Calculated properties

At the DFT (r2SCAN) level, an O atom (bonded to 1 In and 2 Ga; 2.68 Å from the defect) at interstitial H (charge +1; as a hydroxyl; nearest metals Ga at 2.2 Å, Zn at 2.4 Å, Zn at 2.4 Å, Zn at 2.5 Å and In at 2.7 Å) in amorphous InGaZnO₄ quenched at 3 K/ps (remark: not checked against measurements; a learned potential made the glass; without the cell's charged background, about 0.2 eV higher per unit of positive charge; with the core hole its sign may differ) shows an initial-state ΔBE(O 1s) vs. the O mean in the defect-free film of 0.57 eV and an O 1s binding energy shift in the initial-state approximation, relative to the same atom without the defect of 0.11 eV.
At the hybrid DFT (HSE06) level, V_Ga near the interface of Al₂SiO₅ with the (0001) face of GaN (depth 4.1 Å in GaN, interface 2 = N-polar (0001̄) GaN meeting Al₂SiO₅, 4 N nearest neighbours) (remark: one site in one model; the defect moves or rebonds away from this site; not converged with the cell's size; this method missed its lab check) shows an effective Hubbard correlation energy U of the defect at charge +2 of 0.31 eV and an effective Hubbard correlation energy U of the defect at charge +1 of -0.39 eV.
At the rev-vdW-DF2 level, the band of the symmetric C-H stretch of CH3 bonded to C (mixed with the symmetric C-H stretch of CH2 bonded to C and N; 2 modes per cell) at the reacting site after the step O-H* + SiMe3(NEt2) → O-SiMe2(NEt2)* + CH4 on hydroxylated α-cristobalite SiO₂(101) (single silanols, 4.9 OH/nm²) (1.6 nm² per periodic cell) (remark: the product may have lower forms) shows a d_avg of the bonds involved in the stretching mode of 1.102 Å.
According to rev-vdW-DF2, a 2-atom Pd cluster on bare Si(100), with buckled dimers (p(2×2)) (lowest form found, unreacted with the surface) (remark: the same calculation in r2SCAN+rVV10 missed its lab check; an atom lies within the surface; the intact adatom is only metastable) has a cluster binding energy per atom vs. separated adatoms on the surface (positive = bound) of 0.04 eV and an energy to remove one atom from the cluster as an isolated adatom of 0.08 eV.
According to HSE06 on r²SCAN geometries, a Ga atom (bonded to 5 O at 1.93 to 1.99 Å) in gallium zinc oxide (amorphous, 5 Ga per 1 Zn) (pristine, quenched model 4) (remark: such values missed their lab check; a learned potential made the glass) has a gallium-71 quadrupolar coupling C_Q of 23.5 MHz.
According to HSE06//r²SCAN+rVV10, HF/m-HfO₂(1̄11) at a coverage of 5.3 HF per nm², starting from the clean surface (1.31 nm² slab cell) (remark: a rebuilt layer, which a real surface needn't reach) has a vacuum level shift relative to the unmodified surface, referenced to the electrostatic potential deep in the slab of 0.12 eV.
According to DFT (r2SCAN), an O atom (bonded to 2 In and 2 Zn; 2.98 Å from the defect) at interstitial H (charge -1; as H on metal; nearest metals Zn at 1.6 Å, In at 2.3 Å, In at 2.6 Å, Zn at 3.7 Å and Ga at 3.7 Å) in amorphous In-Ga-Zn oxide (In:Ga:Zn = 3:1:1) (remark: such values missed their lab check; a learned potential made the glass; usually not the lowest form at this charge; includes a lasting rearrangement of the glass) has a ¹⁷O QCC (C_Q) of 2.65 MHz and an EFG asymmetry parameter η of 0.84.
At the hybrid DFT (HSE06) level, a pair made of an O monovacancy and Ca at the Zr position (V_O–Ca_Zr) in monoclinic zirconium oxide (P2₁/c) (lowest-energy configuration for each charge state) (remark: not checked against measurements) shows a change in defect formation energy at -1.5% volumetric strain under hydrostatic deformation, charge state -2, Fermi level at the VBM of 132 meV, a change in defect formation energy at +1.5% volumetric strain under hydrostatic deformation, charge state -2, Fermi level at the VBM of -102 meV, an E_form(ε_biax = -2%) − E_form(ε_biax = 0), (001) plane, q = -2, EF = EV of 341 meV, an E_form(ε_biax = +2%) − E_form(ε_biax = 0), (001) plane, q = -2, EF = EV of -290 meV, a strain-induced shift in formation energy for charge state q = -2 with EF at the valence band maximum, uniaxial stress along [100], ε = -1% of 98 meV and a strain-induced shift in formation energy for charge state q = -2 with EF at the valence band maximum, uniaxial stress along [100], ε = +1% of -99 meV.
According to r²SCAN ΔSCF on r²SCAN+rVV10 geometries, an Al atom (in CH3Al; bonded to C, and to 3 O of the surface) of reacted AlMe3 (split into CH3Al (on O), CH3 (on O) and CH3CuO (with CuO from the slab, with no bond to the surface)) on bare Cu₂O (111) substrate (adsorbate coverage of 0.81 per nm²) (remark: its lab check passed, but had no case like this; another termination may be more stable; the surface is metastable, as it has a lower form; includes a rearrangement of the slab; its calibration, in a metal, may not carry over; other products may be lower) has a BE(Al 2p3/2) relative to E_vac of the surface prior to adsorption (single-line experimental calibration) of 78.47 eV.
At the ωB97X-D3(BJ) level, the gas-phase adduct of NiCl₂ with SiHCl₃ preceding the silylation step that forms Ni(SiCl₃)Cl and HCl (triplet spin state) shows a scissile Ni–Cl bond distance of 2.12 Å, a nickel-chlorine bond order from Mayer analysis for the bond that the reaction breaks of 0.97, a scissile H–Si bond distance of 1.46 Å, a hydrogen-silicon bond order from Mayer analysis for the bond that the reaction breaks of 0.95, a d(Ni–Si) for the bond formed by the reaction of 3.60 Å and a Ni-Si Mayer bond order (bond formed by the reaction) of 0.00.
At the DFT (r2SCAN) level, an interstitial Ni atom (Niᵢ) in cubic cadmium(II) sulfide (F4̄3m) shows a Bader charge of the Ni atom in charge state +2 of 0.82 e, a Bader charge of the Ni atom in charge state +1 of 0.46 e and a Bader charge of the Ni atom in charge state 0 of 0.13 e.
At the r²SCAN on HSE06 geometries level, a pair made of a substitutional Mg dopant and a substitutional Be dopant (Mg_C–Be_C) in cubic C (carbon) (Fd3̄m) (defect charge 0, total spin 1, approximate point group C3v) (remark: such values missed their lab check; not corrected for spin contamination) shows an axial ZFS DSS from the spin-spin interaction alone of 2308 MHz and a magnitude of the zero-field splitting parameter E (spin-spin contribution only) of 0.00 MHz.
At the DFT (r2SCAN) level, Fe solute in tetragonal WSi₂ (tungsten silicide) (I4/mmm) (chemical potentials bounded by the elemental phases or spontaneous vacancy formation, competing compounds not considered) (remark: not checked against measurements; may not be converged with the cell's size; this route is in doubt) shows an equilibrium Ea for interstitial diffusion from the ground-state site, W-rich of 5.82 eV and an equilibrium Ea for interstitial diffusion from the ground-state site, Si-rich of 6.60 eV.
At the TASK on r²SCAN geometries level, AlP (F-43m) with Se on 1.56% of the P sites (3.8×10²⁰ cm⁻³) (periodic array of neutral dopants, at the undoped r2SCAN lattice, no spin-orbit coupling) (remark: not checked against measurements) shows an EF − EC (rigid-band approximation, undoped host at the same electron concentration) of 0.245 eV and a Fermi-level DOS of the undoped crystal in the rigid-band approximation (RBA) at the same electron density n of 2.5e+21 per eV per cm³.
According to DFT (r2SCAN), B migration by the interstitial mechanism in NiSi (Pnma) (at the highest saddle for diffusion within the (001) plane, B next to 2 Ni and 3 Si, host Si displaced off the lattice sites) has a Bader charge on B of -0.88 e and a boron atomic volume V from Bader partitioning of 10.2 Å3.
According to PBEsol on HSE06 geometries, a pair made of a Si antisite on the C site and N at the C position (Si_C–N_C) in 4H-carborundum (4H polytype, charge 0, spin 1/2, on the hexagonal site of C and the quasi-cubic site of C, about Cs symmetry, nucleus: C with 4 Si at 1.87 to 1.91 Å, 3.53 Å from the atom with the most spin, mean of 2 alike) (remark: this charge is never the stable one) has a ¹³C Fermi contact term a of 21.6 MHz, an anisotropic ¹³C HFC A_aniso (A∥ = A_iso + 2A_aniso) of 0.19 MHz and a N↑ − N↓ in the atom's Voronoi cell of 0.005 electrons.